{"formula": "Ir-Co compound Ir2Co5", "sg": "R-3m, no. 166", "case": "under biaxial strain of +2.25% in the (0001) plane, other dimensions fixed", "xc": "EV93", "net moment [μB per atom]": 1.43}
{"formula": "MgHg5SeTe5", "sg": "P3m1, no. 156", "case": "[1-100] axis strained uniaxially by -2.25%", "xc": "PET-OMAD-S+D3(BJ) (machine-learned potential)", "volume [Å³ per atom]": 31.8}
{"formula": "scandium aluminum nitride ScAl3N4", "sg": "P-43m, no. 215", "xc": "DFT-PBEsol", "volume [Å³ per atom]": 11.4}
{"formula": "BeMg3S2Se2", "sg": "R3m, no. 160", "xc": "rSCAN", "computed smallest direct gap [eV]": 3.113}
{"formula": "Ge2CdBi2", "sg": "I4/mmm, no. 139", "case": "lattice parameters set to Sn2CdBi2 values", "xc": "DFT-HSE06", "computed band gap [eV]": 0.00}
{"formula": "Sr2NiO3I", "sg": "P4/nmm", "xc": "PBEsol+DMFT", "largest lasting moment of a d shell in the paramagnet [μB]": 1.217, "largest instantaneous moment of a d shell [μB]": 1.548, "mass enhancement of the quasiparticles": 2.890}
{"formula": "Ba-Cu-Zn-Al compound BaCuZnAl", "sg": "R3m, no. 160", "xc": "SevenNet-0 (machine-learned potential)", "bulk modulus [GPa]": 42}
{"formula": "SnZnSeTe", "sg": "P63mc", "xc": "r²SCAN+rVV10", "hole mass (harmonic mean over directions) [m_e]": 0.250}
{"formula": "Ba-Pt-Cu-Sn compound Ba2Pt3CuSn4", "sg": "P-4m2, no. 115", "case": "uniaxial strain ∥ [001]: +4.5%, transverse dimensions constant", "xc": "HISS+SOC", "computed band gap [eV]": 0.00}
{"formula": "Hg3Zn3Se4Te2", "sg": "Cm, no. 8", "case": "under biaxial strain of +0.8% in the (100) plane", "xc": "Stillinger-Weber (force field)", "volume [Å³ per atom]": 27.4}
{"formula": "Pd-Cu-Al compound Pd2CuAl", "sg": "Fm-3m, no. 225", "xc": "SevenNet-l3i5 (machine-learned potential)", "energy of formation [eV per atom]": -0.63}
{"formula": "Fe-Pd-Ni compound FePd6Ni2", "sg": "Fmmm, no. 69", "xc": "EAM (force field)", "volume [Å³ per atom]": 13.7}
{"formula": "HfPd9Ga2", "sg": "P4/mmm", "xc": "HISS", "computed band gap [eV]": 0.00}
{"formula": "NpSi2", "sg": "C2/c", "case": "+1.5% biaxial strain in the (001) plane", "xc": "DFT-PBEsol", "longest distance from Np to its first shell of neighbours [Å]": 3.048, "strain normal to the (001) plane [%]": -1.153}
{"formula": "silver manganese sulfide AgMnS2", "sg": "R3m, no. 160", "xc": "r²SCAN+SOC", "density of states within about 0.2 eV of the Fermi level [states/eV per atom]": 0.519, "largest spin moment on one atom [μB]": 3.184, "largest orbital moment on one atom, in size [μB]": 0.002}
{"formula": "B2Al5P7", "sg": "R3m, no. 160", "case": "at 6 GPa", "xc": "DFT-r2SCAN", "hole mass (harmonic mean over directions) [m_e]": 0.395}